Co$_2$PtNi$_4$(010) (Imm2), thickness t = 3.5 Å | EAM (force field) | surface energy 2.2 J/m²
CoPtCu(110) (I4mm), thickness t = 11.3 Å | DFT (PBEsol) | work function 5.1 eV
HfZrCN (I$\bar{4}$m2), neutral V$_{\mathrm{Hf}}$ defect (next to 4 C and 2 N), 32-atom supercell, elemental reference states | DFT (r2SCAN) | defect formation energy 6.2 eV
CsRbAs3 (Fmmm), K substituting for Cs, 1 in 6 | DFT (r2SCAN) | substitution energy 0.3 eV
ordered Mg$_{0.5}$Hg$_{0.5}$S(010) (Cm), thickness t = 10.3 Å | hybrid DFT (HSE06) | mean distance to the nearest neighbour 2.436 Å | distance between the film's outermost nuclei 8.603 Å | shortest distance between two atoms 2.368 Å
cotunnite HfO$_2$(010), thickness t = 9.9 Å | hybrid DFT (HSE06) | surface energy 1.3 J/m²
Sb$_5$Se$_8$ (F$\bar{4}$3m), S$_{\mathrm{Se}}$ defect (3-fold site), substitution level 1/32 | hybrid DFT (HSE06) (remark: doubtful: the cells may differ in a second way, such as a distortion that only some of them made, so their differences needn't come from the stated change) | density of states within about 0.4 eV of the Fermi level 0.152 states/eV per atom
MgPdGa (Pnma) | DFT (r2SCAN) | energy of formation -0.6 eV per atom
CaPd$_2$Zn$_2$ (I4/mmm) | DFT (PBEsol) | energy of formation -0.6 eV per atom
MnS$_2$ (P$\bar{3}$m1), two-dimensional (2D) nanosheet, 2 monolayers | rVV10 | work function 5.9 eV
YCu3Ga2 (P63/mmc), (10-10) surface, 10.6 Å film | r2SCAN+rVV10 | surface energy 1.9 J/m²
Au4Cu (I4/mmm), (101) surface, 11.3 Å film | DFT-LDA | work function 5.3 eV
WCu$_4$Al$_3$ (P4/mmm) | DFT (PBEsol) (remark: without LO-TO splitting) | top optical phonon 296 cm⁻¹
Ga5AlP2Sb4 (P3m1), In substituting for Al, 1 in 4 | r2SCAN+rVV10 (remark: doubtful: it includes the strain energy of another functional's geometry) | substitution energy 0.4 eV
Heusler NbCo2Al (Fm-3m), Pb substituting for Co, 1 in 16 | DFT (r2SCAN) | lattice constant a 6.011 Å | mean distance from the doped site to its 8 nearest neighbours 2.756 Å | change in volume per atom 4.168 %
BaPbHfZrO$_6$ (F$\bar{4}$3m) | DFT (PBEsol) | theoretical band gap 3.0 eV
Cd$_5$ZnSe$_6$ (P1), neutral V$_{\mathrm{Se}}$ defect (site 5 of 6), cell size N$_{atoms}$ = 24 | hybrid DFT (HSE06) | theoretical widest gap near the Fermi level 1.834 eV | theoretical gap between filled and empty levels 1.834 eV
La$_2$Pd$_4$InAl (P$\bar{3}$m1), Sn$_{\mathrm{In}}$ defect, substitution level 1/4 | DFT (r2SCAN) | substitution energy -0.1 eV
Ti4Mo (P21/m), (010) surface, 8.7 Å film | r2SCAN+SOC (remark: doubtful: it includes the strain energy of another functional's geometry) | surface energy 2.0 J/m²
Ca$_3$STe$_2$ (P6$_3$/mmc) | PET-OMat-S (machine-learned potential) (remark: without LO-TO splitting) | top optical phonon 260 cm⁻¹
In$_2$AlBSb$_4$ (Pmm2), Si$_{\mathrm{B}}$ defect, substitution level 1/4 | r2SCAN+D3(BJ) | theoretical gap between filled and empty levels 0.000 eV
CsLa$_2$CuSe$_4$ (Cmcm), neutral V$_{\mathrm{Cs}}$ defect, 32-atom supercell, elemental reference states | DFT (r2SCAN) | defect formation energy 3.5 eV
Ti$_2$NbCN$_2$ (I4mm) | DFT (PBEsol) | density of states within about 0.4 eV of the Fermi level 0.345 states/eV per atom
In$_3$AlAs$_2$Sb$_2$ (P1), neutral Sb$_{\mathrm{In}}$ defect (site 2 of 3), cell size N$_{atoms}$ = 32 | revM06 | theoretical widest gap near the Fermi level 1.601 eV | theoretical gap between filled and empty levels 1.601 eV
KCuH2 (I-42d) | DFT (PBEsol) | mean electronic relative permittivity 5.450 | long-wavelength refractive index (mean over directions) 2.334 | birefringence (extraordinary less ordinary index) 0.013
Ge$_3$N$_4$ (I4$_1$/amd), Nb$_{\mathrm{Ge}}$ defect (4-fold site), substitution level 1/12 | hybrid DFT (HSE06) (remark: doubtful: a hybrid seldom loses a moment, so this one has probably kept a false state from its start) | theoretical widest gap near the Fermi level 2.837 eV | theoretical gap between filled and empty levels 0.000 eV | net spin moment of the cell 0.000 μB | largest spin moment on one atom 0.001 μB
Ti$_4$SnSiN$_2$ (P$\bar{6}$m2) | optB88-vdW | density of states within about 0.4 eV of the Fermi level 0.585 states/eV per atom
Cr$_4$Ru, (100)-oriented slab, ~10 Å slab cut parallel to the {210} planes of the cubic parent structure | DFT-LDA | density of states within about 0.2 eV of the Fermi level 1.101 states/eV per atom
Rb$_2$Na$_4$AsP (Pmm2) | HSE12s | theoretical band gap 0.7 eV
Y$_4$RuIr (C2/c), neutral V$_{\mathrm{Y}}$ defect (4-fold site), cell size N$_{atoms}$ = 24 | DFT (PBEsol) | density of states within about 0.4 eV of the Fermi level 0.743 states/eV per atom
Nb$_3$Mo$_3$AgAl (R3), neutral V$_{\mathrm{Ag}}$ defect, cell size N$_{atoms}$ = 32 | r2SCAN+D3(BJ) | density of states within about 0.4 eV of the Fermi level 0.932 states/eV per atom
NaNb$_3$O$_8$ (Ibam), W$_{\mathrm{Nb}}$ defect (8-fold site), substitution level 1/6 | DFT (r2SCAN) | lattice constant a 7.334 Å | lattice constant b 10.30 Å | lattice constant c 7.028 Å | mean distance from the doped site to its 8 nearest neighbours 2.053 Å | change in volume per atom -0.803 %